crystal; space group; functional; result; experiment
trigonal PbRuTeO6; P312, No. 149; MACE-MPA-0 (machine-learned potential); "Hill shear modulus 36.55 GPa; modulus of elasticity (Hill average) 94.93 GPa; c11 161.4 GPa; c12 77.90 GPa; c13 44.52 GPa; c33 92.56 GPa"; -
TaV5Cr2; I4/mmm; MACE-MPA-0 (machine-learned potential); "Hill shear modulus 52.46 GPa; modulus of elasticity (Hill average) 145.4 GPa; highest Gamma-point phonon wavenumber of the calculated cell 283.6 cm^-1; ΔE_mix vs. P4/mmm V3Cr and P4/mmm Ta3Cr 37.51 meV atom⁻¹; Poisson's ratio (Hill) 0.386"; -
orthorhombic AgTaSe3; Cmcm, No. 63; PET-OMAD-S (machine-learned potential); "Hill shear modulus 23.66 GPa; modulus of elasticity (Hill average) 64.56 GPa; highest Gamma-point phonon wavenumber of the calculated cell 240.8 cm^-1; Poisson's ratio (Hill) 0.364; vL (polycrystal) 3.615 km/s; transverse wave speed cT in a polycrystalline solid 1.669 km/s"; -
orthorhombic Ni3Fe4Cu; Cmmm, No. 65; EAM (force field); "Hill shear modulus 49.27 GPa; modulus of elasticity (Hill average) 131.6 GPa; highest Gamma-point phonon wavenumber of the calculated cell 293.0 cm^-1; Poisson's ratio (Hill) 0.336; vL (polycrystal) 4.882 km/s; transverse wave speed cT in a polycrystalline solid 2.429 km/s"; -
monoclinic Na2Li2IrO4; C2/m, No. 12; MACE-MPA-0 (machine-learned potential); "Hill shear modulus 30.71 GPa; modulus of elasticity (Hill average) 78.44 GPa; Poisson's ratio (Hill) 0.277; vL (polycrystal) 4.497 km/s; transverse wave speed cT in a polycrystalline solid 2.497 km/s; θD from the mean sound velocity 363.3 K"; -
MoSn2O6; P42/mnm; MACE-MPA-0 (machine-learned potential); "Hill shear modulus 73.50 GPa; modulus of elasticity (Hill average) 194.7 GPa; c11 223.6 GPa; c12 154.6 GPa; c13 149.0 GPa; c33 338.5 GPa"; -
CoPt2Ni3; P3m1; EAM (force field); "Hill shear modulus 59.50 GPa; modulus of elasticity (Hill average) 161.5 GPa; c11 282.3 GPa; c12 151.4 GPa; c13 131.9 GPa; c33 297.1 GPa"; -
tetragonal Hf6MoAl; I4/mmm, No. 139; MACE-MPA-0 (machine-learned potential); "Hill shear modulus 44.83 GPa; modulus of elasticity (Hill average) 120.2 GPa; c11 178.1 GPa; c12 91.93 GPa; c13 112.9 GPa; c33 143.1 GPa"; -
Sc4Ni6SnGe3; Pm; MACE-MPA-0 (machine-learned potential); "Hill shear modulus 47.60 GPa; modulus of elasticity (Hill average) 126.5 GPa; highest Gamma-point phonon wavenumber of the calculated cell 286.8 cm^-1; ΔE_mix vs. R3m Sc2Ni3Sn2 and R3m Sc2Ni3Ge2 15.56 meV atom⁻¹; Poisson's ratio (Hill) 0.329; vL (polycrystal) 5.310 km/s"; -
YZrZn2; Fm-3m; PET-MAD-S 1.6 (machine-learned potential); "Hill shear modulus 20.89 GPa; modulus of elasticity (Hill average) 57.34 GPa; c11 88.29 GPa; c12 68.45 GPa; c44 34.21 GPa; Poisson's ratio (Hill) 0.373"; -
orthorhombic Y3ScSb3Te; Amm2, No. 38; PET-OMat-S (machine-learned potential); "Hill shear modulus 32.94 GPa; modulus of elasticity (Hill average) 83.43 GPa; highest Gamma-point phonon wavenumber of the calculated cell 187.1 cm^-1; ΔE_mix vs. Cmmm Sc4Sb3Te and Cmmm Y4Sb3Te 11.51 meV atom⁻¹; Poisson's ratio (Hill) 0.266; vL (polycrystal) 4.220 km/s"; -
hexagonal LaTaSi3; P63/mmc, No. 194; PET-OMAD-S (machine-learned potential); "Hill shear modulus 69.47 GPa; modulus of elasticity (Hill average) 175.6 GPa; c11 237.3 GPa; c12 94.69 GPa; c13 58.05 GPa; c33 223.5 GPa"; -
tetragonal PtCuGa4; P4/mmm, No. 123; SevenNet-l3i5 (machine-learned potential); "Hill shear modulus 9.03 GPa; modulus of elasticity (Hill average) 26.09 GPa; c11 96.46 GPa; c12 62.85 GPa; c13 72.94 GPa; c33 86.23 GPa"; -
tetragonal ordered ZnSn0.5Si0.5As2; I-42m, No. 121; PET-OMat-S (machine-learned potential); "Hill shear modulus 33.89 GPa; modulus of elasticity (Hill average) 85.25 GPa; c11 90.33 GPa; c12 43.44 GPa; c13 43.78 GPa; c33 85.48 GPa"; -
orthorhombic AuAgCu2; Pmmm, No. 47; EAM (force field); "Hill shear modulus 30.64 GPa; modulus of elasticity (Hill average) 84.80 GPa; Poisson's ratio (Hill) 0.384; vL (polycrystal) 3.646 km/s; transverse wave speed cT in a polycrystalline solid 1.584 km/s; θD from the mean sound velocity 217.5 K"; -
monoclinic Cs4Ac3YTe8; C2/m, No. 12; MACE-MPA-0 (machine-learned potential); "Hill shear modulus 13.76 GPa; modulus of elasticity (Hill average) 34.70 GPa; highest Gamma-point phonon wavenumber of the calculated cell 151.2 cm^-1; ΔE_mix vs. P63/mmc CsAcTe2 and P63/mmc CsYTe2 11.40 meV atom⁻¹; Poisson's ratio (Hill) 0.261; vL (polycrystal) 2.825 km/s"; -
half-Heusler TiPtGe; -; vdW-DF3-opt2; "Hill shear modulus 59.85 GPa; modulus of elasticity (Hill average) 159.6 GPa; c11 210.7 GPa; c12 134.3 GPa; c44 80.90 GPa; Poisson's ratio (Hill) 0.334"; -
CsRbAgP; Ama2; PET-OMat-S+D3(BJ) (machine-learned potential); "Hill shear modulus 9.23 GPa; modulus of elasticity (Hill average) 24.12 GPa; highest Gamma-point phonon wavenumber of the calculated cell 281.9 cm^-1; Poisson's ratio (Hill) 0.307; vL (polycrystal) 2.688 km/s; transverse wave speed cT in a polycrystalline solid 1.418 km/s"; -
MgZrRh; P4/nmm; PET-OMAD-S (machine-learned potential); "Hill shear modulus 47.35 GPa; modulus of elasticity (Hill average) 118.3 GPa; c11 146.1 GPa; c12 82.42 GPa; c13 50.16 GPa; c33 89.42 GPa"; -
reidite (ZrSiO4); -; r2SCAN; "Hill shear modulus 116.4 GPa; modulus of elasticity (Hill average) 301.9 GPa; c11 450.3 GPa; c12 196.6 GPa; c13 156.4 GPa; c33 339.9 GPa"; ZrSiO4 (zircon, I41/amd): shear modulus = 108.92 GPa (single crystal, 298 K, Hill average from single-crystal elastic constants, ultrasonic pulse), Young's modulus = 210 GPa (ceramic, sintered, 5-15% porosity)
tetragonal MgSc3In2; P4/mmm, No. 123; MACE-MPA-0 (machine-learned potential); "Hill shear modulus 24.94 GPa; modulus of elasticity (Hill average) 65.43 GPa; c11 68.39 GPa; c12 55.71 GPa; c13 51.42 GPa; c33 68.15 GPa"; -
monoclinic Rb3NbSeSTe2; Cm, No. 8; PET-OMat-S (machine-learned potential); "Hill shear modulus 5.45 GPa; modulus of elasticity (Hill average) 14.19 GPa; highest Gamma-point phonon wavenumber of the calculated cell 434.0 cm^-1; ΔE_mix vs. Fmm2 Rb3NbSe2Te2 and Fmm2 Rb3NbS2Te2 -1.076 meV atom⁻¹; Poisson's ratio (Hill) 0.301; vL (polycrystal) 2.308 km/s"; -
Li2AgAsS4; I-42m; MACE-MPA-0+D3(BJ) (machine-learned potential); "Hill shear modulus 11.97 GPa; modulus of elasticity (Hill average) 32.45 GPa; c11 56.82 GPa; c12 39.88 GPa; c13 32.41 GPa; c33 35.35 GPa"; -
tetragonal Co3Ga2; P4/mmm, No. 123; PET-OMat-S (machine-learned potential); "Hill shear modulus 60.53 GPa; modulus of elasticity (Hill average) 162.5 GPa; c11 212.4 GPa; c12 141.8 GPa; c13 160.9 GPa; c33 197.0 GPa"; -